the reaction Co(cyclo[C(CHCH3)CHCHCHCH])(EtCp)* → Co(EtCp)* + cyclo[C(CHCH3)CHCHCHCH]* on Co(0001) was studied in rev-vdW-DF2 (remark: this method missed its lab check), where its activation barrier from the adsorbed reactant equals 0.82 eV.
The etch step (*Si)2(*SiF)SiF + HF(g) → (*Si)2SiF2 + *SiHF (HF breaking the Si-Si dimer bond) on Si(100)-(2×1), with one F on each dimer atom (1.18 nm² cell) was studied in ωB97M-V//r²SCAN+rVV10 with a CCSD(T) cluster correction (remark: r2SCAN+rVV10 missed its lab check on barriers), where its activation barrier (from the adsorbed state) equals 1.71 eV, its transition-state energy (relative to the separated reactants) equals 1.43 eV, its reverse barrier equals 3.10 eV and its overall barrier (largest rise from any state to a later one) equals 1.71 eV.
Within transition-state theory on rev-vdW-DF2//r²SCAN+rVV10, the reaction AlMe3 → AlMe2* + Me* (AlMe3 = trimethylaluminium) at a full inhibitor layer of butanethiol (bound by BuSH → C4H9S* + ½ H2; 6.1 per nm²), less one molecule per cell, on clean Cu(111) surface (surface cell area 1.48 nm², p = 10 Pa) (remark: not checked against measurements; from a constrained structure, not a true saddle; the product can fall back, so it assumes a further step that takes 1 s; the top may be a constrained point on the way into the layer; with estimated vibrations) is found to have a log10 of the net rate per site in s⁻¹, ignoring competing reactions (150 °C) of -14.2, a log10 of the net rate per site in s⁻¹, ignoring competing reactions (250 °C) of -13.9 and a log10 of the net rate per site in s⁻¹, ignoring competing reactions (350 °C) of -13.7.
Substitutional Si on the Al site in NiAl [#221] was studied in r²SCAN + defect scattering theory (remark: not checked against measurements), where its residual resistivity in the dilute limit equals 0.770 μΩ cm per at.%.
atomic H coadsorbed with 7.1 preadsorbed NH per nm² on Mo(110) (slab area 1.12 × 10⁻¹⁴ cm² per cell) was studied in rev-vdW-DF2 (remark: this method missed its lab check on clean surfaces; the layer has a lower arrangement that the search missed; the search may have missed a lower arrangement of the layer), where its formation energy (against H2(g)) equals -0.55 eV and its change in adsorption energy from the clean surface (positive if weaker) equals 0.16 eV.
Vacancy-mediated migration of Cu in RuAl [#221] (substitutional on the Al site, paired with V_Al) was studied in r2SCAN meta-GGA (remark: a structure wasn't relaxed in its final electronic state), where its Bader charge of Cu (at the transition state) equals 0.05 e, its magnetic moment of Cu (at the transition state) equals 0.02 μB, its relaxation volume (at the transition state) equals 0.0 Å³, its shortest Cu-Ru distance (at the transition state) equals 2.54 Å and its shortest Cu-Al distance (at the transition state) equals 2.94 Å.
An O atom (bonded to 3 In and 1 Zn; to 2 In and 1 Zn without the defect; 3.71 Å from the defect) at an O vacancy (charge 0; the missing O was bonded to 4 In; nearest metals In at 2.1 Å, In at 2.2 Å, In at 2.6 Å, In at 2.7 Å and Zn at 3.3 Å) in amorphous In-Zn-O with In:Zn = 5:1 was studied in LAK on r²SCAN geometries (remark: such values missed their lab check; a learned potential made the glass; the structure isn't a minimum in HSE06), where its quadrupole coupling C_Q of ¹⁷O equals 2.86 MHz.
Within rev-vdW-DF2//r²SCAN+rVV10, the reaction SiH2CH3* → SiH* + CH4(g) (elimination from an adsorbed fragment; the group's CH3 leaves with one of its own H atoms) at two bonded surface atoms (Ge-SiH2CH3 and Ge-H) on otherwise H-saturated Si(110) (slab model with a 1.25 nm² lateral cell) (remark: not checked against measurements) is found to have an activation barrier (from the start of the path) of 2.58 eV and a reverse barrier (from the adsorbed products) of 1.07 eV.
One CH4 molecule in SiO$_2$ in non-crystalline form (lowest-energy site in one cell, centered 3.24 Å from the nearest atom of the pristine glass, shortest contact H–O 2.65 Å) was studied in r²SCAN on r²SCAN+rVV10 geometries (remark: not checked against measurements; a learned potential made the glass), where its solution energy (from the free gas, negative if bound) equals -0.08 eV.
Within ωB97M-V//ωB97X-D3(BJ), the gas-phase dissociative electron attachment e⁻ + Ru(chd)(CO) → Ru(chd)⁻ + CO (chd: 1,3-cyclohexadiene) (remark: not checked against measurements) is found to have a thermochemical threshold energy at 0 K of 1.83 eV.
a shorted capacitor of wurtzite GaN (0001) between N-ended MoN(0001) electrodes (8 cation planes thick, NiAs-type MoN strained to fit the film, abrupt single-domain model, at the interface that the polarization points toward) was studied in r²SCAN+rVV10 (remark: not checked against measurements; an electrode reconstructed), where its distance from the film's outermost cations to the electrode's first plane equals 1.83 Å, its buckling of the electrode's first plane equals 0.01 Å, its Bader charge of the nearer half of the electrode equals -6.16 e/nm², its mean Bader charge of the film's outermost N equals -1.58 e and its greatest height of the film's N beyond its outermost cations equals -0.69 Å.
Within DD-PBE0, Cl occupying the oxygen site in underdense a-InGaZnO$_4$ (ρ = 4.75 g cm⁻³) (on O site, pre-defect bond distances to Ga/In/In = 1.82/2.06/2.11 Å, E$_C$ − E$_F$ = 0, w.r.t. ½Cl$_2$ and ½O$_2$) (remark: a learned potential made the glass; not checked against measurements; one site in one model; a lower form of another sort isn't counted) is found to have a formation energy (charge +1) of 2.77 eV.
Within DFT (PBEsol), Ga$_{0.75}$Sc$_{0.25}$N (wurtzite, compensated vacancies, cation sites 4.17% vacant, N sites 4.17% vacant) (stress-free, Ga$_{34}$Sc$_{12}$N$_{46}$ SQS supercell, one configuration, monodomain) (remark: not checked against measurements) is found to have a piezoelectric constant e33 of 0.81 C/m², a piezoelectric constant e31 of -0.86 C/m², a piezoelectric constant e15 of -0.48 C/m² and a piezoelectric constant e31,f of a clamped film of -1.15 C/m².
Within HSE06 on r²SCAN geometries, an O atom (bonded to 3 Zn; 3.12 Å from the defect) at an O vacancy holding one H (charge +1; as H on metal; the missing O was bonded to 2 Ga and 2 Zn; nearest metals Ga at 1.9 Å, Zn at 2.1 Å, Zn at 2.5 Å, Ga at 3.0 Å and Zn at 3.1 Å) in amorphous In-Ga-Zn-O (In:Ga:Zn = 1:3:6) (remark: such values missed their lab check; a learned potential made the glass) is found to have a quadrupole coupling C_Q of ¹⁷O of 4.82 MHz.
the gas-phase silylation Mo(CH2CHCH2)Cp(CO)2 + SiH4 → Mo(CH2CHCH2)(SiH3)(CO)2 + CpH was studied in transition-state theory with Eckart tunneling on ωB97M-V//ωB97X-D3(BJ) (remark: not checked against measurements), where its log10 of the rate constant in cm³ molecule⁻¹ s⁻¹ (100 °C, high-pressure limit) equals -46.9, its log10 of the rate constant in cm³ molecule⁻¹ s⁻¹ (200 °C, high-pressure limit) equals -39.7, its log10 of the rate constant in cm³ molecule⁻¹ s⁻¹ (300 °C, high-pressure limit) equals -35.0 and its log10 of the rate constant in cm³ molecule⁻¹ s⁻¹ (400 °C, high-pressure limit) equals -31.7.
Within HSE06 hybrid DFT, Ge migration by the vacancy mechanism in alpha-Al2O3 [R-3c] (path: the lowest for long-range travel within one plane, on Al's site, paired with a vacancy of Al, charge -2) (remark: not checked against measurements) is found to have a migration barrier of 2.31 eV.
Within r²SCAN+rVV10 on r²SCAN geometries, an added Cu atom in a-Zn$_2$SiO$_4$ (q = +2, mean over supercells) (remark: not checked against measurements; a learned potential made the glass; a lower path may be missing) is found to have a barrier to migrate 10 Å from its lowest site of 2.21 eV.
Within DD-PBE0 on HSE06 geometries, a N–vacancy defect pair (N$_{\mathrm{O}}$–V$_{\mathrm{O}}$) in m-ZrO$_2$ (charge 0, spin 1/2, on the O site with 4 Zr at a mean 2.21 Å and the O site with 3 Zr at a mean 2.09 Å, about C1 symmetry, nucleus: Zr with 6 O at 2.08 to 2.28 Å and 1 N at 2.21 Å, 6.23 Å from the atom with the most spin) (remark: not checked against measurements) is found to have a quadrupole coupling eQVzz/h of ⁹¹Zr of -28.9 MHz.
Within r²SCAN+rVV10, interfacial C in a coherent heterostructure of Cu(111) and two h-BN layers (solute coverage 1 atom per 0.66 nm², 1:1 coincidence cell, 0° rotation, BN strained 0.7% and 0.7%) (remark: not checked against measurements; an idealized interface, with no sites tried inside the BN; may not be fully relaxed) is found to have a free-surface segregation energy from an interstitial site in bulk Cu (negative if bound) (solute on the Cu fracture surface) of -0.29 eV.
heavily phosphorus-doped 3C-SiC (F-43m) with 1.56% silicon-site substitution (7.6×10²⁰ cm⁻³) (periodically doped with neutral impurities, r2SCAN cell parameters from before doping, excluding SOC) was studied in TASK on r²SCAN geometries (remark: not checked against measurements), where its Fermi level above the conduction band edge (undoped host with as many electrons in rigid bands) equals 0.450 eV and its density of states at the Fermi level (undoped host with as many electrons in rigid bands) equals 2.7e+21 per eV per cm³.
Within r²SCAN+rVV10//rev-vdW-DF2, the decomposition of surface-bound SiCl$_2$(CH$_3$)$_2$ to surface-bound SiCl(CH$_3$)$_2$ and chlorine adatom on Ni(111) (remark: not checked against measurements) is found to have a reaction energy (each species adsorbed separately) of -1.42 eV.
Within HSE06 on r²SCAN geometries, an O atom (of a hydroxyl; neighbours In at 2.21 Å (which has 6 O), In at 2.25 Å (5 O); H at 0.977 Å; 0.98 Å from the defect) at interstitial H (charge +1; as a hydroxyl; nearest metals Ga at 2.4 Å, In at 2.6 Å, In at 2.7 Å, In at 2.9 Å and In at 3.0 Å) in amorphous In-Ga-Zn-O (In:Ga:Zn = 1:2:1) (remark: such values missed their lab check; a learned potential made the glass; the sign means little, as η is near 1) is found to have a quadrupole coupling C_Q of ¹⁷O of 6.24 MHz and a field-gradient asymmetry η of 0.81.
Within LAK on r²SCAN geometries, an O atom (bonded to 3 Ga; 3.41 Å from the defect) at interstitial H (charge +1; as a hydroxyl; nearest metals Zn at 2.3 Å, Zn at 2.4 Å, Zn at 2.5 Å, Zn at 2.8 Å and Zn at 3.2 Å) in amorphous Ga-Zn-O with Ga:Zn = 1:1 (remark: such values missed their lab check; a learned potential made the glass) is found to have a quadrupole coupling C_Q of ¹⁷O of 3.66 MHz.
Within r²SCAN ΔSCF on r²SCAN+rVV10 geometries, a surface Ti atom (bonded to 8 Si, and to In of the adsorbate; 0.1 Å below the adsorbate-free surface's top heavy atom) beside reacted InMe3 (split into C2H6In (on Si and Ti) and CH3 (on Si)) on clean (001) face of TiSi$_2$ in the C54 structure (at a coverage of 0.64/nm²) (remark: its lab check passed, but had no case like this; the thin slab distorts; the surface is metastable, as it has a lower form; other products may be lower) is found to have a core-level Ti 2p3/2 binding-energy shift (relative to the substrate's own line) of 0.48 eV, an initial-state part of the Ti 2p3/2 shift (relative to the substrate's own line) of 0.88 eV and a final-state (screening) part of the Ti 2p3/2 shift (relative to the substrate's own line) of -0.40 eV.
B at an interstitial site in TiSi [#62] (B incorporated from B$_2$H$_6$ with loss of H$_2$, at its preferred site coordinated to 2 Si and 4 Ti) was studied in PBEsol on rescaled r²SCAN geometries (remark: not checked against measurements), where its solution energy (without zero-point energy) equals 1.35 eV and its solution energy (with zero-point energy from r2SCAN) equals 1.03 eV.
Within PBEsol on HSE06 geometries, Ga on Sn's site in rutile SnO2 [P42/mnm] (charge 0, spin 1/2, about C2v symmetry, nucleus: Sn with 6 O at 2.05 to 2.08 Å, 4.19 Å from the atom with the most spin, mean of 4 alike) is found to have a net spin on the atom (in its Voronoi cell) of -0.001 electrons.
Within HISS, substitutional Ni on the Hf site in monoclinic HfO$_2$ (net magnetization 1 μB (q = +1), 2 μB (q = 0)) (remark: the same atoms are lower as another defect; the spin is unsure; such values missed their lab check) is found to have an emission width at 0 K (electron capture at charge +1) of 0.63 eV.
an added La atom in a-AlN (q = +1, mean over supercells) was studied in r²SCAN+rVV10 on r²SCAN geometries (remark: not checked against measurements; a learned potential made the glass; a lower path may be missing), where its barrier to migrate 10 Å from its lowest site equals 4.92 eV.
Within HSE06 hybrid DFT, an adatom of Cu on free-standing monolayer phosphorene (remark: such values missed their lab check) is found to have a transition level above valence band (+1/0) of 0.99 eV, a transition level below conduction band (+1/0) of 0.61 eV, a transition level relative to the vacuum level (+1/0) of -4.47 eV, a transition level above valence band (0/-1) of 1.40 eV, a transition level below conduction band (0/-1) of 0.20 eV and a transition level relative to the vacuum level (0/-1) of -4.06 eV.
the gas-phase DI channel e⁻ + SF$_5$Cl → 2e⁻ + SF$_5$⁺ + Cl was studied in PBE0-D3(BJ)//ωB97X-D3(BJ) (remark: not checked against measurements), where its thermochemical threshold energy at 0 K equals 12.12 eV.
The reaction O-H* + MoOCl4 → O-MoOCl3* + HCl on Cu$_2$O(100) with a bridging OH density of 5.6 nm⁻², as a model of the native oxide on Cu (surface cell area 1.43 nm², p = 10 Pa) was studied in transition-state theory on r²SCAN+rVV10 (remark: this method missed its lab check on sticking probabilities; a spin crossing wasn't calculated; an electron probably moves on adsorption; with estimated vibrations), where its log10 of the net rate per site in s⁻¹, ignoring competing reactions (150 °C) equals 4.2, its log10 of the net rate per site in s⁻¹, ignoring competing reactions (250 °C) equals 4.2, its log10 of the net rate per site in s⁻¹, ignoring competing reactions (350 °C) equals 4.1 and its log10 of the net rate per site in s⁻¹, ignoring competing reactions (450 °C) equals 4.1.
dissociative ionization of gaseous CH$_2$ClBr into CH$_2$Br + Cl⁺ + 2 e⁻ by electron impact was studied in r²SCAN-D4//ωB97X-D3(BJ), where its thermochemical threshold energy at 0 K equals 16.25 eV.